Compound; Symmetry; System; Functional; Theoretical energy band gap [eV]
Ca4 Co1 Mg3 S8; Fmm2, no. 42; -; HSE06 hybrid DFT; 2.36
In4 S1 Se3; Pm, no. 6; 2D sheet, 2-layer stack; HSE06+D3; 1.94